interphase-boundary diffusion of F along coincidence-matched Rh(111)/Al-terminated α-Al2O3(0001), coincidence-site match of 3:1 surface cells, θ = 30°, Al2O3 strain -2.2%, -2.2% / RPBE (remark: the same calculation in r2SCAN missed its lab check; an idealized interface; the cell's two interfaces act on each other across the thin layer) / activation energy for migration of the F–vacancy pair on Rh sites along [-101]: 2.03 eV / activation energy for migration of the F–vacancy pair on Rh sites along [1-21]: 2.03 eV